Calculated properties

formula  space group  system  functional  remark  result
zinc-blende Si0.5Ge0.5  F-43m, No. 216  Cu incorporated on the Si sublattice, an ordered alloy, charge 0, spin 1/2, about Cs symmetry, nucleus: Ge with 1 Cu at 2.33 Å and 3 Si at 2.38 to 2.41 Å, 3.85 Å from the atom with the most spin  hybrid DFT (HSE06)  not the lowest state that a search found; not HSE06's ground state; probably depends on the cell's size; a mean over unlike nuclei or directions; sensitive to the k-mesh  N↑ − N↓ in the atom's Voronoi cell 0.087 electrons; integrated s spin density inside the atomic PAW sphere 0.009 electrons; site-projected net spin of p character (PAW sphere) 0.047 electrons; d-orbital spin population in the atom's PAW sphere 0.002 electrons
Al(N(CH3)2)2Cp adsorbed on Al-terminated RuAl(100)  -  -  r²SCAN+rVV10//rev-vdW-DF2  the same calculation in rev-vdW-DF2 missed its lab check  formation energy referenced to the free CpAl(N(CH3)2)2 molecule -3.15 eV; formation energy w.r.t. Al(s) + CH4(g) + NH3(g) + H2(g) 7.30 eV
gas-phase reaction Al(NMe2)2 → Al(NMe2) + NMe2  -  -  a collision-limit estimate on ωB97M(2)//PBE0-D3(BJ)  not checked against measurements  upper bound on log10(k∞/s⁻¹) at 200 °C -2.5; upper bound on log10(k∞/s⁻¹) at 300 °C 1.2; upper bound on log10(k∞/s⁻¹) at 400 °C 3.8
wurtzite GaN  -  O interstitial, 1×10²⁰ defects per cm³ in the +1 charge state, 1 unpaired spin each, without phonon-carrier scattering, isotropic average  PBEsol (partly with r²SCAN force constants) + T-matrix and Boltzmann transport  the same calculation in r2SCAN missed its lab check on dopants that give free carriers; the defect's scattering is probably a little low; leaves out scattering by the defect's spin or reorientation; from a small supercell, whose images affect the defect strongly  lattice thermal conductivity κL at 200 K 180 W m-1 K-1; lattice thermal conductivity κL at 400 K 93.8 W m-1 K-1; lattice thermal conductivity κL at 600 K 65.8 W m-1 K-1
w-Zn0.67Mg0.33O containing uncompensated V_O at 4.17% of the O sites  -  zero pressure, one Zn32Mg16O46 SQS, single-domain state  r²SCAN+rVV10  -  clamped-ion piezoelectric stress constant e33 -0.48 C/m2; internal-strain contribution to the piezoelectric constant e33 1.91 C/m2; clamped-ion elastic constant C33 289 GPa
N at the Σ7 STGB (boundary plane (21-30), tilt axis [0001]) in hcp Ru  -  1.64 solute atoms/nm²  DFT (PBEsol)  the same calculation in r2SCAN missed its lab check  segregation energy at the most stable site, relative to the most stable site in bulk Ru (negative = bound) -1.74 eV
Si2Cl6* → SiCl2SiCl3* + Cl* step on the Si-terminated PtSi(011) slab (axes b < a < c)  -  -  RPBE//rev-vdW-DF2  -  transition-state level on the energy profile, with the gas-phase reactant as zero 1.19 eV
gaseous SeMe(iBu)  -  -  PBE0-D3(BJ)  -  minimum Se-C distance from the central atom to a ligand 1.941 Å; longest center-to-ligand Se-C distance 1.950 Å; partial charge on the central Se from IAO population analysis 0.13 e; q_Bader(Se), central atom 0.17 e
single Pt-for-Al substitution in the terminating Al plane of Al3Ta(110)  -  -  BEEF-vdW on rescaled rev-vdW-DF2 geometries  the same calculation in rev-vdW-DF2 missed its lab check on pure metals  E_sub (Pt replacing Al, solid Pt and Al as references) -0.72 eV; E_seg (vs. equivalent site 5.3 Å deep, negative when this site is preferred) -0.06 eV
the reaction SiHCl2* → SiHCl* + Cl* on Rh(111)  -  -  rev-vdW-DF2  -  stretched Cl-Si bond length in the TS geometry (bond breaking) 2.35 Å; transition-state imaginary-mode wavenumber with immobile slab atoms, sign dropped 43 cm^-1; q_Bader(ads) at the TS 0.20 e; ZPE correction to Ea,fwd -0.01 eV
Br-adsorbed Al(111) (θ = 4.8 Br/nm², initially adsorbate-free surface)  -  reaction HBr(g) → Br(surface) + 1/2 H2(g), surface unit cell of 0.83 nm²  rev-vdW-DF2//r²SCAN+rVV10  r2SCAN+rVV10 missed its lab check; a rebuilt layer, which a real surface needn't reach  mean differential reaction energy over the range from zero to this coverage -1.35 eV
SiH2(OH)-Si(SiH3)(GeH3)2/OH⁻ etch reaction (SiGe cluster model, Si-Si bond breaking, aqueous)  -  direct mechanism with no adduct intermediate, 3 additional explicit waters, etchant concentration 1 mol/L  ωB97M-V/SMD//B3LYP-D4  this method missed its lab check  ΔGRC relative to isolated reactants (T = 25 °C) -12.2 kJ/mol; G(TS1) − G(separated reactants) for Si–O formation, Si–Si cleavage and H transfer at 25 °C 58.8 kJ/mol; ΔG(INT) relative to isolated reactants (bond cleaved, new group on central atom, T = 25 °C) -40.7 kJ/mol; TS2 free energy referenced to the free reactants (H-transfer step, T = 25 °C) -17.8 kJ/mol; G_rel of the product complex (25 °C, reference: infinitely separated reactants) -95.0 kJ/mol
CHCCHC* on Ir(111)  -  -  r²SCAN+rVV10//rev-vdW-DF2  the same calculation in rev-vdW-DF2 missed its lab check  reaction energy of formation from gaseous CH4 and gaseous H2 4.56 eV
gas-phase dissociation dmae → (CH3)2NCH2CH2 + O  -  parent molecule: 2-dimethylaminoethoxyl radical  PBE0-D3(BJ)//ωB97X-D3(BJ)  not checked against measurements  bond cleavage energy at 0 K 4.09 eV
an isolated pair of neutral Na and S atoms  -  lowest electronic state found, head-on collision, by centre-of-mass energy  scalar-relativistic CCSD(T)  not checked against measurements  closest-approach distance at 1 eV 1.750 Å; closest-approach distance at 3 eV 1.629 Å; closest-approach distance at 10 eV 1.389 Å; closest-approach distance at 30 eV 1.086 Å; closest-approach distance at 100 eV 0.798 Å; closest-approach distance at 300 eV 0.590 Å
calcium silicide CaSi2  R-3m, No. 166  V_Ca–V_Si complex  DFT (PBEsol)  the same calculation in r2SCAN missed its lab check on diffusion in compounds  in-plane migration energy Em (⊥ c) 0.53 eV; Q⊥c (formation plus migration), stoichiometric crystal at 300 °C 2.80 eV